{"formula": "Li3TaSe2Te2", "sg": "No. 35", "case": "+0.75% [010] uniaxial strain", "xc": "PBEsol", "remark": "without LO-TO splitting", "highest zone-center phonon frequency [cm-1]": 386}
{"formula": "Fe6Co3Si2Ge", "sg": "No. 12", "xc": "r2SCAN", "net magnetic moment [μB/atom]": 1.68}
{"formula": "marcasite iron ditelluride", "xc": "PET-OMAD-S (machine-learned potential)", "remark": "without LO-TO splitting", "highest zone-center phonon frequency [cm-1]": 263}
{"formula": "BaCdAg2Zn", "sg": "No. 22", "xc": "r2SCAN", "density [g/cm³]": 7.023, "mean distance to the nearest neighbour [Å]": 2.929, "lattice constant a [Å]": 6.570, "lattice constant b [Å]": 6.573, "mean distance from the Ag site to its 5 nearest neighbours [Å]": 2.775}